First-principles data

## Cu2MgGeTe4 in I-42m
r2SCAN meta-GGA results
average volume per atom: 28.5 Å³ per atom

## Hf3SiN in Cmcm, (130) surface
BEEF-vdW, on RPBE's structures results
energy of adsorption Ead of hydrogen at the BEEF-vdW level: -1.28 eV

## Sc7Au2Te2 in Imm2
r2SCAN+rVV10 results
ρ: 6.38 g/cm^3
energy above the lowest-energy combination of other phases: 29 meV per atom
cohesive energy: 4.69 eV atom⁻¹
total density of states (TDOS) at EF: 0.78 per eV per atom

## CuIn3Sb2Te2 in Cm
r2SCAN+rVV10 results
ρ: 5.84 g/cm^3
energy above the lowest-energy combination of other phases: 20 meV per atom
cohesive energy: 3.08 eV atom⁻¹

## YInSe2 in R-3m, neutral In vacancy
r2SCAN meta-GGA results
vacancy-induced change in total magnetic moment: 0.00 μ_B

## ScNi2In2 in P-3m1, (01-11) surface, non-spin-polarized
r2SCAN meta-GGA results
work function Φ: 4.12 eV

## Pd3Ge4 in R-3m
r2SCAN meta-GGA results
average volume per atom: 17.4 Å³ per atom

## Lu5NiPb3 in P-62m, (10-10) surface, non-spin-polarized
r2SCAN+rVV10 results
work function Φ: 4.20 eV

## Mn5Ga in C2/m, (30-1) surface
r2SCAN meta-GGA results
surface energy σ: 1.58 J m⁻²

## TaIn15As16 in I-43m
r2SCAN+rVV10 results
ρ: 5.75 g/cm^3
energy above the lowest-energy combination of other phases: 80 meV per atom
cohesive energy: 3.33 eV atom⁻¹
total density of states (TDOS) at EF: 0.03 per eV per atom

## Rb16MgHg7F32 in Pmmm, (100) surface
r2SCAN meta-GGA results
surface energy σ: 0.25 J m⁻²

## Mn2VGa in Fm-3m
r2SCAN meta-GGA results
energy cost of the most favourable interchange of two atoms of different species: 0.18 eV